Simulation summary

We ran HSEsol on Al1 Mo1 [Fd-3m, no. 227] and found that its calculated energy band gap is 0.00 eV.
When cadmium diarsenide [I4_122, no. 98] (-3% biaxial strain parallel to (110)) is calculated with DFT (r2SCAN), the wavenumber of the lowest-lying optical phonon at the Brillouin zone centre (negative if imaginary) is 48.33 cm⁻¹.
When Cd1 Pt1 Rh2 [Cmmm, no. 65] is calculated with PET-MAD-S 1.6 (machine-learned potential), the formation energy is -0.10 eV/atom.
When Ga1 H5 K2 [P4/mmm, no. 123] is calculated with LDA (VWN), the hole eff. mass (directional harmonic avg.) is 0.650 m0.
When C1 Mo2 N3 Nb2 [P3m1, no. 156] is calculated with DFT (PBEsol), the wavenumber of the lowest-lying optical phonon at the Brillouin zone centre (negative if imaginary) is 139.6 cm⁻¹, the phonon-limited in-plane resistivity ρ_ab at 300 K is 12.05 μΩ-cm, the phonon resistivity ρ_ph parallel to c at T = 300 K is 60.86 μΩ-cm, the λ_e-ph is 0.346 and the 300 K electron mean free path is 9.027 nm.
We ran hybrid DFT (HSE06) on barium hexafluorostannate [R-3m, no. 166] (under uniaxial strain of +2% in the [11-20] direction) and found that its volume per atom is 15.6 Å³/atom.
When IrPt [R-3m] is calculated with DFT (PBEsol), the wavenumber of the lowest-lying optical phonon at the Brillouin zone centre (negative if imaginary) is 63.23 cm⁻¹.
We ran MACE-MPA-0 (machine-learned potential) on Fe7Al2 [P-3m1] (+1.2% biaxial strain in the (0001) plane) (remark: without LO-TO splitting) and found that its highest Γ-point phonon frequency is 329 cm⁻¹.
We ran PET-OMAD-S (machine-learned potential) on Pt3 Ti5 [Im-3m, no. 229] and found that its polycrystalline shear modulus in the Voigt-Reuss-Hill approximation is 46.52 GPa, its Hill Young's modulus E_H is 127.8 GPa, its single-crystal elastic constant C11 is 212.6 GPa, its single-crystal elastic constant C12 is 145.1 GPa, its single-crystal elastic constant C44 is 57.67 GPa and its polycrystalline Poisson's ratio ν (Hill average) is 0.373.
We ran DFT (r2SCAN) on Co1 Si1 Ta4 [I422, no. 97] (under uniaxial strain of -1.6% in the [110] direction) (remark: without LO-TO splitting) and found that its highest Γ-point phonon frequency is 446 cm⁻¹.
When At2 Cs2 F2 Pb1 [I4/mmm, no. 139] (1.5 GPa) is calculated with DFT (r2SCAN), the lattice parameter a is 5.022 Å, the unit cell dimension c is 18.46 Å, the density is 6.641 g/cc, the nearest-neighbor distance averaged over all atoms is 2.935 Å and the mean bond length between the F site and its 2 nearest neighbours is 2.511 Å.
When Ga1 Mn1 O8 P2 [C2, no. 5] is calculated with DFT (PBEsol), the magnetic moment is 0.33 μB/atom.